crystal; symmetry; system; method; remark; defect formation energy [eV]
Mo1 S6 Te2 W3; P-6m2; neutral molybdenum antisite on the tungsten site (MoW) (next to 6 Te), 36-atom cell, μi = μi(pure element); DFT (LDA); doubtful: it includes the strain energy of another functional's geometry; -0.62
C2 Hf3 N3 Ti2; R-3m; neutral vacancy on the nitrogen sublattice (VN) (next to 6 Hf), 40-atom cell, μi = μi(pure element); PET-MAD-S 1.6 (machine-learned potential); -; 3.37